Computed values

crystal & symmetry & system & theory & remark & volume [Å³/atom] \\
\hline
Cd₂Hg₂SSeTe₂ & Cmm2 & - & DFT (r2SCAN) & - & 31.2 \\
monoclinic Ni$_2$AuZn intermetallic & C2/m & - & hybrid DFT (HSE06) & doubtful: the cell isn't fully relaxed & 13.7 \\
tetragonal manganese aluminum & P4/mmm & at 10 GPa & hybrid DFT (HSE06) & doubtful & 13.5 \\
Ba8Sb3As & Amm2 & - & GAM & - & 45.5 \\